Computed values

compound & symmetry & system & theory & remark & result \\
\hline
OH-terminated a-SiO$_{2}$ (rearranged) after substitution of F for 2.8 OH per nm² & - & lateral cell area of 1.45 nm² & r2SCAN+rVV10 & one patch of a glass that a learned potential made & ΔV$_{vac}$ relative to the unmodified surface, referenced to the bulk-like potential in the slab interior 0.65 eV \\
a 4-atom W cluster on Ta(110) & - & unreacted with the surface & r2SCAN+rVV10 & this method missed its lab check & energy of the heaped or upright form less the flat-lying form 2.28 eV \\
interstitial H in amorphous In-Ga oxide (In:Ga = 1:2) & - & 180-atom sample no. 8 & r2SCAN + transition-state theory & a learned potential made the glass; not checked against measurements & H/D diffusivity ratio, D$_{H}$/D$_{D}$, at 100 °C 1.9; H/D diffusivity ratio, D$_{H}$/D$_{D}$, at 200 °C 1.7; H/D diffusivity ratio, D$_{H}$/D$_{D}$, at 300 °C 1.6; H/D diffusivity ratio, D$_{H}$/D$_{D}$, at 400 °C 1.5 \\
β-Si3N4 & P63/m & O on N's site, on the N site with 3 Si neighbours at a mean 1.73 Å, net spin 0 μB at charge +1 and 1 μB at charge 0 & HSE06 + one-dimensional multiphonon theory & one charge is never the lowest (negative U); one vibration describes it poorly; from an extrapolated curve; other routes probably dominate; such values missed their lab check badly, and real capture can be far faster & electron capture cross-section σ$_{n}$ at 300 K via direct multiphonon emission, defect charge q = +1 before capture 1.7e-18 cm²; electron capture cross-section σ$_{n}$ at 150 K via direct multiphonon emission, defect charge q = +1 before capture 2e-22 cm²; electron capture cross-section σ$_{n}$ at 450 K via direct multiphonon emission, defect charge q = +1 before capture 5.3e-17 cm²; electron capture coefficient C$_{n}$ at 300 K by direct multiphonon capture, initial charge state +1 2.4e-11 cm³/s; thermal activation energy of σ$_{n}$ near 300 K, electron capture at q = +1 0.26 eV \\
gaseous ZrF4(NMe3)⁻ & - & doublet, anion of: tetrafluoro(trimethylamine)zirconium & ωB97X-D3(BJ) & the ion is at best metastable & length of the shortest bond between central Zr and ligand F 1.995 Å; largest Zr–F separation between centre and ligand 2.046 Å; internuclear separation R(Zr–N) 2.574 Å; θ$_{min}$(F–Zr–F) 94 deg; maximum bond angle θ(F-Zr-F) 152 deg; smallest ∠(F–Zr–N) 73 deg \\
step from cyclo[C(CCH$_{2}$)CHCH(O)CHCH]* and O* (initial state) to cyclo[C(CCH)CHCH(O)CHCH]* and OH* (final state) on the Ru(10$\bar{1}$1) facet & - & - & harmonic transition-state theory on RPBE//rev-vdW-DF2 & - & lg(k$_{f}$/s⁻¹) at 200 °C, site-normalised, unit coverages -2.2; lg(k$_{f}$/s⁻¹) at 300 °C, site-normalised, unit coverages 0.4; lg(k$_{f}$/s⁻¹) at 400 °C, site-normalised, unit coverages 2.2; log10 of the reverse rate constant in s⁻¹ at 300 °C, per site at unit coverages 2.7 \\
molybdenum & Im$\bar{3}$m & tensile axis ∥ [221], all other σ$_{ij}$ = 0 & r2SCAN meta-GGA & - & lateral strain ε$_{lat}$ normal to the plane containing the load axis and [1$\bar{1}$0] at 15% longitudinal tensile strain -4.1 %; lateral strain ε$_{lat}$ normal to the plane containing the load axis and [1$\bar{1}$0] at 17.5% longitudinal tensile strain -4.9 %; lateral strain ε$_{lat}$ normal to the plane containing the load axis and [1$\bar{1}$0] at 20% longitudinal tensile strain -5.7 % \\
the gas-phase reaction ZnCp2 + H2O → ZnCp(OH) + CpH & - & - & transition-state theory on PBE0-D3(BJ) & not checked against measurements; the saddle lies below the separated products; the barrier from the reactants' complex may be much higher & common logarithm of the pseudo-unimolecular rate constant in s⁻¹ at 200 °C with the co-reactant at 100 Pa 0.2; common logarithm of the pseudo-unimolecular rate constant in s⁻¹ at 300 °C with the co-reactant at 100 Pa 0.5; common logarithm of the pseudo-unimolecular rate constant in s⁻¹ at 400 °C with the co-reactant at 100 Pa 0.7 \\
doubly H-occupied O vacancy in amorphous indium zinc oxide (In/Zn = 1/2) & - & site-averaged value & DD-PBE0 + transition-state theory with r2SCAN prefactors & a learned potential made the glass; not checked against measurements; a larger cell would probably lower r2SCAN's barrier at some sites & common logarithm of the lowest-barrier rate per second for two H on metal sites combining into H$_{2}$, q = 0, 100 °C -2.4; common logarithm of the lowest-barrier rate per second for two H on metal sites combining into H$_{2}$, q = 0, 250 °C 2.0; common logarithm of the lowest-barrier rate per second for two H on metal sites combining into H$_{2}$, q = 0, 400 °C 4.6 \\
pristine Pt(111) & - & one impact of a neutral 4 eV Xe atom, target at 0 K, bombarded at 45° to the normal, line of incidence 1.17 and 1.94 Å from two Pt atoms in the top surface plane, depth zero at the highest host atom, negative on the vacuum side & r2SCAN molecular dynamics & one trajectory, not a mean & ΔE$_{pot}$(t = 401.3 fs) 0.65 eV; ΔE$_{pot}$(t = 443.3 fs) 0.73 eV \\
gas-phase dissociative electron attachment e⁻ + CuCp(C2H4) → Cu(C2H4)⁻ (as loosely held pieces) + Cp & - & - & r2SCAN-D4//ωB97X-D3(BJ) & not checked against measurements & E$_{th}$ (thermochemical, 0 K) 3.09 eV \\
NiCl2(10-14) & - & reaction Ni(CNCH3)2* + 2 Cl* → Ni vacancy + NiCl2(CNCH3)2(g) at a top Ni atom (originally bonded to 5 Cl), 1.44 nm² cell & ωB97M-V//r2SCAN+rVV10 & not checked against measurements; another spin state is close in energy & energy change on desorption of the etch product 2.94 eV \\
V_O in a-In-Ga-Zn-O (In:Ga:Zn = 2:3:1) & - & number of atoms: 174, sample index: 6 & r2SCAN meta-GGA & a learned potential made the glass; not checked against measurements; a lower path may be missing & long-range E$_{m}$ from the lowest-energy site in the +2 charge state 1.91 eV \\
vacancy-compensated Be-doped Pca2₁ HfO$_{2}$, Be on 3.12% of cation sites and vacancies on 1.56% of O sites & - & one Hf$_{31}$BeO$_{63}$ quasi-random supercell as a single-domain (111) film, equibiaxial strain of 0%, Voigt axes set with 1 on the long axis and 3 on the polarization vector counted from the fluorite structure & r2SCAN+rVV10 & - & frozen-ion piezoelectric stress coefficient e33 0.59 C/m2; internal-strain contribution to the piezoelectric constant e33 -2.29 C/m2; clamped-ion elastic stiffness constant c33 450 GPa \\
elemental silicon & Fd$\bar{3}$m & In on Si's site at the Frank partial of interstitial type, Burgers vector 1/3⟨111⟩, line along ⟨110⟩, fault plane (111), core structure: 5/7 ring, with every atom fourfold, one defect per 15.4 Å of line & dielectric-dependent r2SCAN hybrid on r2SCAN geometries & the same calculation in r2SCAN missed its lab check & segregation energy to the dislocation for charge state -1, sign chosen so that positive means attraction 1.02 eV \\
In-Ga-Zn oxide (amorphous, 3:1:2 metal atomic ratio) & - & Zn atom (bonded to 5 O; 3.41 Å from the defect) at interstitial H (charge -1; as a hydroxyl; nearest metals Zn at 2.3 Å, Zn at 2.5 Å, In at 2.6 Å, In at 2.6 Å and In at 2.9 Å) & r2SCAN meta-GGA & such values missed their lab check; a learned potential made the glass; it may ionize in a larger cell; metals trap two of the electrons, and in HSE06 such forms are almost never as stable as charge +1 & ⁶⁷Zn NQCC (C_Q) -22.6 MHz; quadrupolar asymmetry parameter η$_{Q}$ 0.46 \\